Simulation summary

We ran transition-state theory on rev-vdW-DF2//r2SCAN+rVV10 on the reaction Ge-H* + Ge2H6 → Ge-GeH2(GeH3)* + H2 on Ge(100)-(2×1), with one H on each dimer atom (1.28 nm² cell, gas at 10 Pa) (remark: this method missed its lab check on sticking probabilities; a lower path may exist) and found that its Arrhenius Ea of the reaction from the adsorbed state at 250 °C is 1.43 eV, its log10 of the surface reaction rate constant relative to the adsorbed state, k in s⁻¹, T = 250 °C is -1.6, its log10(k_−1/s⁻¹) for the reverse step at 250 °C is -8.5 and its log10 of the fraction of impinging molecules that react at 250 °C is -15.1.

When the reaction RuO4 → RuO4* (between the inhibitors) at a full inhibitor layer of benzotriazole (bound by benzotriazole → C6H4N3* + ½ H2; 4.7 per nm²), less one molecule per cell, on clean (111) surface of copper (1.48 nm² surface unit cell, gas-phase pressure of 10 Pa) is calculated with transition-state theory on r2SCAN+rVV10 (remark: not checked against measurements; from a constrained structure, not a true saddle; the adsorbed precursor is ionized, so this holds only at about one per cell; the inhibitors move aside, over an unknown barrier; the top may be a constrained point on the way into the layer; with estimated vibrations), the Arrhenius Ea of the reaction from the adsorbed state at 250 °C is 0.27 eV, the log10 of the prefactor of the reaction from the adsorbed state in s⁻¹ at 250 °C is 12.1 and the log10 of the surface reaction rate constant relative to the adsorbed state, k in s⁻¹, T = 250 °C is 9.4.

We ran transition-state theory on ωB97M-V//r2SCAN+rVV10 on the reaction [C4H7O2]* + Mo(CO)6 → [C4H7O2]Mo(CO)5* + CO at a full inhibitor layer of butanoic acid (bound by nPrCOOH + NH2* → C4H7O2* + NH3; 4.3 per nm²) on amorphous Si3N4, surface groups: 4.3 NH2/nm² + 4.3 NH/nm² (1.16 nm² surface unit cell, gas-phase pressure of 10 Pa) (remark: not checked against measurements; its edge-sharing tetrahedra may be unusually reactive; one patch of a glass that a learned potential made; the slab has a lower form; with estimated vibrations) and found that its Arrhenius Ea of the reaction from the adsorbed state at 250 °C is 1.33 eV, its log10 of the surface reaction rate constant relative to the adsorbed state, k in s⁻¹, T = 250 °C is -0.6, its log10(k_−1/s⁻¹) for the reverse step at 250 °C is 6.4 and its log10 of the fraction of impinging molecules that react at 250 °C is -12.5.

We ran transition-state theory on HSE06-D3(BJ)//r2SCAN+rVV10 on the reaction Mo(cht)(CO)3 → Mo(cht)(CO)2* + CO (Mo(cht)(CO)3 = tricarbonyl(cycloheptatriene)molybdenum) on amorphous MoO3 with 4.1 OH per nm² (a model of molybdenum's native oxide) (1.46 nm² cell, gas at 10 Pa) (remark: r2SCAN+rVV10 missed its lab check on sticking probabilities; an electron probably moves on adsorption; an upper limit; from a constrained structure, not a true saddle; one patch of a glass that a learned potential made; with estimated vibrations) and found that its Arrhenius Ea of the reaction from the adsorbed state at 250 °C is 0.59 eV and its log10 of the surface reaction rate constant relative to the adsorbed state, k in s⁻¹, T = 250 °C is 6.3.

When the reaction HfCl4 → HfCl3* + Cl* at a full inhibitor layer of methanethiol (bound by MeSH → CH3S* + ½ H2; 6.3 per nm²) on clean (0001) surface of ruthenium (1.57 nm² surface unit cell, gas-phase pressure of 10 Pa) is calculated with transition-state theory on optB88-vdW//r2SCAN+rVV10 (remark: not checked against measurements; an unconfirmed saddle; with estimated vibrations), the Arrhenius Ea of the reaction from the adsorbed state at 250 °C is 0.64 eV, the log10 of the surface reaction rate constant relative to the adsorbed state, k in s⁻¹, T = 250 °C is 7.0, the log10(k_−1/s⁻¹) for the reverse step at 250 °C is 9.9 and the log10 of the forward turnover frequency in s⁻¹ at 250 °C, neglecting the reverse reaction is 1.4.

When the reaction HfI4 → HfI3* + I* at a full inhibitor layer of butylphosphonic acid (bound by BuPO3H2 → PC4H10O3* + ½ H2; 5.4 per nm²), less one molecule per cell, on clean (110) surface of tungsten (1.48 nm² surface unit cell, gas-phase pressure of 10 Pa) is calculated with transition-state theory on r2SCAN+rVV10 (remark: not checked against measurements; from a constrained structure, not a true saddle; the inhibitors move aside, over an unknown barrier; the reference layer relaxed to a lower form; the top may be a constrained point on the way into the layer; with estimated vibrations), the Arrhenius Ea of the reaction from the adsorbed state at 250 °C is 1.50 eV, the log10 of the prefactor of the reaction from the adsorbed state in s⁻¹ at 250 °C is 12.1, the log10 of the surface reaction rate constant relative to the adsorbed state, k in s⁻¹, T = 250 °C is -2.4, the log10(k_−1/s⁻¹) for the reverse step at 250 °C is 7.7 and the log10 of the forward turnover frequency in s⁻¹ at 250 °C, neglecting the reverse reaction is -11.3.

When the reaction imidazole → C3H3N2* + H* (by C-H scission, on the surface's metal atoms) on TiN (100), bare (1.16 nm² surface unit cell, gas-phase pressure of 10 Pa) is calculated with transition-state theory on rev-vdW-DF2//r2SCAN+rVV10 (remark: this method missed its lab check on sticking probabilities; its electronic state is in doubt), the Arrhenius Ea of the reaction from the adsorbed state at 250 °C is 1.00 eV, the log10 of the surface reaction rate constant relative to the adsorbed state, k in s⁻¹, T = 250 °C is 2.9, the log10(k_−1/s⁻¹) for the reverse step at 250 °C is 6.2 and the log10 of the fraction of impinging molecules that react at 250 °C is -5.0.

When the reaction O-H* + ZnEt2 → O-ZnEt* + C2H6 (ZnEt2 = diethylzinc) at a full inhibitor layer of (dimethylamino)trimethylsilane (bound by SiMe3(NMe2) + H* → SiC3H9* + C2H7N; 2.8 per nm²) on a-SiO2 with an OH site density of 4.1 sites/nm² (1.45 nm² surface unit cell, gas-phase pressure of 10 Pa) is calculated with transition-state theory on r2SCAN+rVV10 (remark: not checked against measurements; one patch of a glass that a learned potential made; the slab has a lower form; with estimated vibrations), the Arrhenius Ea of the reaction from the adsorbed state at 250 °C is 0.88 eV, the log10 of the prefactor of the reaction from the adsorbed state in s⁻¹ at 250 °C is 11.3, the log10 of the surface reaction rate constant relative to the adsorbed state, k in s⁻¹, T = 250 °C is 2.8, the log10(k_−1/s⁻¹) for the reverse step at 250 °C is -5.2 and the log10 of the fraction of impinging molecules that react at 250 °C is -9.7.